At the r²SCAN level, Zn12Hg3S3As2Se10 (space group Cm, no. 8) (middle pair) (remark: doubtful: the reference from which the result counts may be unsound) shows an energy of the pair relative to the two isolated defects of 0.136 eV.